Task: estimate the r2SCAN, intrinsic part, bands filled at 300 K result for Ni2Sb3 (space group P63/mmc).
Answer: spin Hall conductivity σSH from the r2SCAN meta-GGA 374 ħ/e S/cm and r2SCAN spin Hall conductivity with spin polarization parallel to the spin current 73 ħ/e S/cm

Task: estimate the r2SCAN, intrinsic part, bands filled at 300 K result for CaSn2Sb2 (space group Cmcm).
Answer: spin Hall conductivity σSH from the r2SCAN meta-GGA 97 ħ/e S/cm

Task: estimate the r2SCAN, intrinsic part, bands filled at 300 K result for AlPtAc (space group Pnma).
Answer: spin Hall conductivity σSH from the r2SCAN meta-GGA 658 ħ/e S/cm and r2SCAN spin Hall conductivity with spin polarization parallel to the spin current 382 ħ/e S/cm

Task: estimate the r2SCAN, intrinsic part, bands filled at 300 K result for L10 AuPd (space group P4/mmm).
Answer: spin Hall conductivity σSH from the r2SCAN meta-GGA 536 ħ/e S/cm and r2SCAN spin Hall conductivity with spin polarization parallel to the spin current 49 ħ/e S/cm

Q: What does r2SCAN, intrinsic part, bands filled at 300 K give for BiIn5Ca2 (space group P4/mmm)?
A: The spin Hall conductivity σSH from the r2SCAN meta-GGA is 697 ħ/e S/cm.

Q: What does r2SCAN, intrinsic part, bands filled at 300 K give for Bi4Hf5 (space group P63/mcm)?
A: The spin Hall conductivity σSH from the r2SCAN meta-GGA is -897 ħ/e S/cm and the r2SCAN spin Hall conductivity with spin polarization parallel to the spin current is 103 ħ/e S/cm.

Task: estimate the r2SCAN, intrinsic part, bands filled at 300 K result for Hf2Ge (space group P63/mmc).
Answer: spin Hall conductivity σSH from the r2SCAN meta-GGA -445 ħ/e S/cm

Task: estimate the r2SCAN, intrinsic part, bands filled at 300 K result for Ta3TiB4 (space group Cm).
Answer: spin Hall conductivity σSH from the r2SCAN meta-GGA -648 ħ/e S/cm and r2SCAN spin Hall conductivity with spin polarization parallel to the spin current 187 ħ/e S/cm